formula	case	method	remark	result
surface step RuO(acac)* → RuO* + acac* on the Ru(10-15) surface	acac: acetylacetonate	harmonic transition-state theory on optB88-vdW//rev-vdW-DF2	the same calculation in rev-vdW-DF2 missed its lab check on barriers	log10 of the forward rate constant in s⁻¹ (200 °C) 4.2; log10 of the forward rate constant in s⁻¹ (300 °C) 5.8; log10 of the forward rate constant in s⁻¹ (400 °C) 7.0; log10 of the backward rate constant in s⁻¹ (300 °C, per site at unit coverages) 3.3
gas-phase ion-pair dissociation e⁻ + ScI2(OH) → ScI(OH)⁺ + I⁻ + e⁻	-	B2GP-PLYP-D3(BJ)//ωB97X-D3(BJ)	not checked against measurements	thermochemical threshold energy at 0 K 7.44 eV
a-SiO2 with an OH site density of 4.1 sites/nm²	tris(tert-butoxy)(hydroxy)silane adsorbed, 1.45 nm² cell, gas at 10 Pa	transition-state theory on rev-vdW-DF2//r2SCAN+rVV10	not checked against measurements; one patch of a glass that a learned potential made; the slab has a lower form	log10 of the equilibrium fractional coverage by the intact molecule, ignoring reactions (250 °C) -2.6
Si–N bond cleavage in SiH3–NHSiH3 (cluster model of H-rich nitride or polysilazane) by H3PO4 in aqueous solution	3 further explicit waters, etchant at 1 mol/L, direct path with no adduct	PBE0-D3(BJ)/SMD//B3LYP-D4	this method missed its lab check	Gibbs energy of the reactant complex relative to the separated reactants (25 °C) 25.0 kJ/mol; Gibbs energy of the transition state relative to the separated reactants (Si-O forms and Si-N breaks, 25 °C) 51.8 kJ/mol; Gibbs energy of the product complex relative to the separated reactants (25 °C) -30.9 kJ/mol